First-principles data

According to TASK, interstitial hydrogen near the interface between amorphous Al₂O₃ and the underlying amorphous InGa₃Zn₂O₈ (distance to interface 2 = 3.0 Å, in a-InGa₃Zn₂O₈, CN(O) = 1 at q = +1, CN(Ga) = 1 and CN(In) = 1 at q = -1) (remark: one site in one model; one charge is only metastable; its depth differs with its charge; the same calculation in HSE06 missed its lab check) has a +1/0 trap level above the valence band edge of amorphous InGa₃Zn₂O₈ of 5.88 eV.

At the DFT-r2SCAN level, V_O–S complex near the a-HfO₂/a-InGa₃Zn₂O₈ interface (within non-crystalline InGa₃Zn₂O₈, 0.7 Å from interface no. 1) (remark: one site in one model; the glass itself may hold the carrier; includes a wider rearrangement of the stack; the same calculation in HSE06 missed its lab check) shows a +4/0 trap level above the valence band edge of amorphous InGa₃Zn₂O₈ of 1.44 eV.